First-principles data

Ga2Al3PAs4 in Imm2, #44 by LAK (remark: doubtful: it includes the strain energy of another functional's geometry) => formation enthalpy -0.6 eV atom⁻¹